[r²SCAN] orthorhombic Zr3Te4 (zirconium telluride) [Cmmm, #65]: formation enthalpy = -0.93 eV/atom
[r2SCAN+D4] rhombohedral GeSb2Te4 (GST-124) [R3m, #160]: formation enthalpy = -0.10 eV/atom; vs expt.: GeSb2Te4 (layered tetradymite-like, R-3m): formation enthalpy = -79.14 kJ/mol (298 K, silver-saturated, extrapolated from 455-505 K, EMF of galvanic cells)
[r²SCAN] tetragonal CaRu2B2 (calcium ruthenium boride) [I4/mmm, #139], without spin polarization: formation enthalpy = -0.42 eV/atom
[r²SCAN] orthorhombic Gd3GaO6 (gadolinium gallium oxide) [Cmc21, #36]: formation enthalpy = -3.35 eV/atom
[r2SCAN+rVV10] tetragonal LaPd5Sb (lanthanum palladium antimonide) [P4/mmm, #123]: formation enthalpy = -0.63 eV/atom
[r²SCAN] tetragonal intermetallic Fe7Zn [P4/mmm, #123]: formation enthalpy = 0.01 eV/atom
[r²SCAN] trigonal Y2ScN3 (yttrium scandium nitride) [P-3m1, #164]: formation enthalpy = -1.98 eV/atom
[r2SCAN+rVV10] monoclinic YAs3Te6 [P21/m, #11]: formation enthalpy = -0.39 eV/atom
[r2SCAN+rVV10] NaCuS2 [Pnnm]: formation enthalpy = -0.64 eV/atom
[r²SCAN] tetragonal Mg2BeN2 (magnesium beryllium nitride) [I4/mmm, #139]: formation enthalpy = -0.93 eV/atom
[r²SCAN] hexagonal LuTa7O19 (lutetium tantalum oxide) [P-6c2, #188]: formation enthalpy = -3.18 eV/atom
[r²SCAN] Fe3Pt5 [Ibam]: formation enthalpy = -0.30 eV/atom
[r²SCAN] MgPt3O6 [Cmmm]: formation enthalpy = -1.13 eV/atom
[r2SCAN+rVV10] Cu2CdBr4 [I-42m]: formation enthalpy = -0.59 eV/atom
[r2SCAN+rVV10] BaTe3 [P-421m]: formation enthalpy = -1.08 eV/atom
[r²SCAN] tetragonal SnVO4 (tin vanadium oxide) [I41md, #109]: formation enthalpy = -2.21 eV/atom
[r²SCAN] hexagonal Zr5NiSb3 (zirconium nickel antimonide) [P63/mcm, #193]: formation enthalpy = -0.79 eV/atom
[r²SCAN] orthorhombic Hf4O (hafnium oxide) [Cmce, #64]: formation enthalpy = -1.18 eV/atom
[r2SCANh] BaCu2O2 [I41/amd]: formation enthalpy = -1.52 eV/atom
[r²SCAN] triclinic ordered In0.25Ga1.75O3 [P-1, #2]: formation enthalpy = -2.05 eV/atom
[r²SCAN] orthorhombic intermetallic PdAu3In [Cmcm, #63]: formation enthalpy = -0.25 eV/atom
[r²SCAN] orthorhombic Ti3ZnN (titanium zinc nitride) [Cmcm, #63]: formation enthalpy = -1.00 eV/atom
[r²SCAN] cubic zirconium oxide sulfide: formation enthalpy = -2.80 eV/atom
[r2SCAN+U] tetragonal Li2CeMnO4 (lithium cerium manganese oxide) [I-4m2, #119]: formation enthalpy = -2.61 eV/atom